First-principles data

## the first intermediate in the aqueous cleavage of the Si-Sb bond of SiF3-SbH2 (a cluster model of antimony-doped silicon) by water, 3 further explicit waters, in pure water, associative path; at this point: adduct
B3LYP-D4/C-PCM results
Si–Sb(leaving group) distance: 2.601 Å
new Si–O bond length: 1.697 Å
angle between the newly bound group and the leaving group at the reaction center: 126 °